First-principles data

XeC₂O₄F₂ (C2/m), at 6 GPa by r2SCAN+D3(BJ) -> volume 13.0 Å³ per atom